crystal; case; method; remark; Gibbs energy of the reactant complex relative to the separated reactants (25 °C) [kJ/mol]; Gibbs energy of the first transition state relative to the separated reactants (Si-O forms, 25 °C) [kJ/mol]; Gibbs energy of the first intermediate relative to the separated reactants (adduct, 25 °C) [kJ/mol]; Gibbs energy of the second transition state relative to the separated reactants (H transfer, 25 °C) [kJ/mol]; Gibbs energy of the second intermediate relative to the separated reactants (adduct, 25 °C) [kJ/mol]; Gibbs energy of the third transition state relative to the separated reactants (Si-O breaks, 25 °C) [kJ/mol]
aqueous cleavage of the Si-O bond of Si(OSi(OH)3)2(OH)-OSi(OH)3 (a cluster model of SiO2) by H3PO4; 3 further explicit waters, etchant at 1 mol/L, associative path; LC-ωPBE-D3(BJ)/SMD//B3LYP-D4; this method missed its lab check; 1.1; 66.8; 57.7; 60.3; 55.0; 58.7